Simulation summary

Formula; Space group; Case; Theory; Remark; Result
NiAs-type RhBi; P63/mmc; r2SCAN structure; LAK + Boltzmann transport with a constant relaxation time; "the same calculation in r2SCAN missed its lab check on Hall coefficients for a constant mean free path; the lattice has imaginary phonons at 295 K in one or more functionals; the mean Hall coefficient's sign depends on the scattering that is assumed"; "ordinary low-field Hall coefficient R_H for B ∥ a at 295 K (negative for electrons) 0.500 ×10⁻¹⁰ m³/C; low-field ordinary Hall coeff. (295 K, B ∥ c, n-type negative) 1.12 ×10⁻¹⁰ m³/C; low-field ordinary Hall constant at 295 K, averaged over field directions (positive if hole-like) 0.707 ×10⁻¹⁰ m³/C"
SrPdSn3; I4mm; r2SCAN structure; PBEsol + Boltzmann transport with a constant mean free path; "the same calculation in r2SCAN missed its lab check; a component's sign depends on the scattering that is assumed"; "ordinary low-field Hall coefficient R_H for B ∥ a at 295 K (negative for electrons) -1.42 ×10⁻¹⁰ m³/C; low-field ordinary Hall coeff. (295 K, B ∥ c, n-type negative) 4.51 ×10⁻¹⁰ m³/C; low-field ordinary Hall constant at 295 K, averaged over field directions (positive if hole-like) 0.559 ×10⁻¹⁰ m³/C"
ZrSi2; Cmcm; r2SCAN structure, axes c < a < b; r2SCAN + Boltzmann transport with a constant relaxation time; "this method missed its lab check on Hall coefficients for a constant mean free path; a component's sign depends on the scattering that is assumed; so anisotropic that a polycrystal's value can lie far from the mean"; "ordinary low-field Hall coefficient R_H for B ∥ a at 295 K (negative for electrons) -15.4 ×10⁻¹⁰ m³/C; ordinary Hall coefficient R_0 at 295 K in a weak field parallel to b (negative for electron-like carriers) -1.35 ×10⁻¹⁰ m³/C; low-field ordinary Hall coeff. (295 K, B ∥ c, n-type negative) -19.4 ×10⁻¹⁰ m³/C; low-field ordinary Hall constant at 295 K, averaged over field directions (positive if hole-like) -12.1 ×10⁻¹⁰ m³/C"
Pt₂MoSi₃; Pmc2₁, No. 26; at the r2SCAN equilibrium geometry, lattice constants ordered a < c < b; HSE06 + Boltzmann transport with a constant mean free path; "the same calculation in r2SCAN missed its lab check; so anisotropic that a polycrystal's value can lie far from the mean"; "ordinary low-field Hall coefficient R_H for B ∥ a at 295 K (negative for electrons) -4.82 ×10⁻¹⁰ m³/C; ordinary Hall coefficient R_0 at 295 K in a weak field parallel to b (negative for electron-like carriers) 1.36 ×10⁻¹⁰ m³/C; low-field ordinary Hall coeff. (295 K, B ∥ c, n-type negative) 2.33 ×10⁻¹⁰ m³/C; low-field ordinary Hall constant at 295 K, averaged over field directions (positive if hole-like) -0.374 ×10⁻¹⁰ m³/C"
Ta₂N (ditantalum nitride); P-3m1, No. 164; r2SCAN-optimized geometry; LAK + Boltzmann transport with a constant mean free path; the same calculation in r2SCAN missed its lab check; "ordinary low-field Hall coefficient R_H for B ∥ a at 295 K (negative for electrons) -0.643 ×10⁻¹⁰ m³/C; low-field ordinary Hall coeff. (295 K, B ∥ c, n-type negative) -1.69 ×10⁻¹⁰ m³/C; low-field ordinary Hall constant at 295 K, averaged over field directions (positive if hole-like) -0.993 ×10⁻¹⁰ m³/C"
PbNiLu; P-62m, No. 189; r2SCAN-optimized geometry; r2SCAN + Boltzmann transport with a constant mean free path; "this method missed its lab check; so anisotropic that a polycrystal's value can lie far from the mean"; "ordinary low-field Hall coefficient R_H for B ∥ a at 295 K (negative for electrons) 1.77 ×10⁻¹⁰ m³/C; low-field ordinary Hall coeff. (295 K, B ∥ c, n-type negative) 33.0 ×10⁻¹⁰ m³/C; low-field ordinary Hall constant at 295 K, averaged over field directions (positive if hole-like) 12.2 ×10⁻¹⁰ m³/C"
CaNi12B6; R-3m; r2SCAN structure; r2SCAN + Boltzmann transport with a constant mean free path; "this method missed its lab check; the bands' parts of the mean Hall coefficient nearly cancel, so unequal scattering could change even its sign"; "ordinary low-field Hall coefficient R_H for B ∥ a at 295 K (negative for electrons) -0.974 ×10⁻¹⁰ m³/C; low-field ordinary Hall coeff. (295 K, B ∥ c, n-type negative) 0.339 ×10⁻¹⁰ m³/C; low-field ordinary Hall constant at 295 K, averaged over field directions (positive if hole-like) -0.536 ×10⁻¹⁰ m³/C"
Pb₆Rh₃Ba; Cmcm, No. 63; crystal structure from r2SCAN, cell edges c, a, b in order of increasing length; LAK + Boltzmann transport with a constant mean free path; "the same calculation in r2SCAN missed its lab check; the mean Hall coefficient's sign depends on the scattering that is assumed; so anisotropic that a polycrystal's value can lie far from the mean"; "ordinary low-field Hall coefficient R_H for B ∥ a at 295 K (negative for electrons) -1.10 ×10⁻¹⁰ m³/C; ordinary Hall coefficient R_0 at 295 K in a weak field parallel to b (negative for electron-like carriers) 2.75 ×10⁻¹⁰ m³/C; low-field ordinary Hall coeff. (295 K, B ∥ c, n-type negative) -5.81 ×10⁻¹⁰ m³/C; low-field ordinary Hall constant at 295 K, averaged over field directions (positive if hole-like) -1.39 ×10⁻¹⁰ m³/C"
D024 HfPd3; P63/mmc; r2SCAN structure; HSE06 + Boltzmann transport with a constant mean free path; "the same calculation in r2SCAN missed its lab check; a component's sign depends on the scattering that is assumed"; "ordinary low-field Hall coefficient R_H for B ∥ a at 295 K (negative for electrons) -3.02 ×10⁻¹⁰ m³/C; low-field ordinary Hall coeff. (295 K, B ∥ c, n-type negative) 15.7 ×10⁻¹⁰ m³/C; low-field ordinary Hall constant at 295 K, averaged over field directions (positive if hole-like) 3.22 ×10⁻¹⁰ m³/C"
AlB₂ (aluminum diboride); P6/mmm, No. 191; r2SCAN-optimized geometry; PBEsol + Boltzmann transport with a constant mean free path; the same calculation in r2SCAN missed its lab check; "ordinary low-field Hall coefficient R_H for B ∥ a at 295 K (negative for electrons) -1.85 ×10⁻¹⁰ m³/C; low-field ordinary Hall coeff. (295 K, B ∥ c, n-type negative) -0.039 ×10⁻¹⁰ m³/C; low-field ordinary Hall constant at 295 K, averaged over field directions (positive if hole-like) -1.25 ×10⁻¹⁰ m³/C"
YSn2; Cmcm; r2SCAN structure, axes c < a < b; r2SCAN + Boltzmann transport with a constant mean free path; "this method missed its lab check; the mean Hall coefficient's sign depends on the scattering that is assumed; the bands' parts of the mean Hall coefficient nearly cancel, so unequal scattering could change even its sign"; "ordinary low-field Hall coefficient R_H for B ∥ a at 295 K (negative for electrons) 0.514 ×10⁻¹⁰ m³/C; ordinary Hall coefficient R_0 at 295 K in a weak field parallel to b (negative for electron-like carriers) 0.473 ×10⁻¹⁰ m³/C; low-field ordinary Hall coeff. (295 K, B ∥ c, n-type negative) 0.606 ×10⁻¹⁰ m³/C; low-field ordinary Hall constant at 295 K, averaged over field directions (positive if hole-like) 0.531 ×10⁻¹⁰ m³/C"
SrNiGe; Pnma; r2SCAN structure, axes b < a < c; r2SCAN + Boltzmann transport with a constant mean free path; "this method missed its lab check; so anisotropic that a polycrystal's value can lie far from the mean"; "ordinary low-field Hall coefficient R_H for B ∥ a at 295 K (negative for electrons) -2.57 ×10⁻¹⁰ m³/C; ordinary Hall coefficient R_0 at 295 K in a weak field parallel to b (negative for electron-like carriers) -3.18 ×10⁻¹⁰ m³/C; low-field ordinary Hall coeff. (295 K, B ∥ c, n-type negative) -4.97 ×10⁻¹⁰ m³/C; low-field ordinary Hall constant at 295 K, averaged over field directions (positive if hole-like) -3.57 ×10⁻¹⁰ m³/C"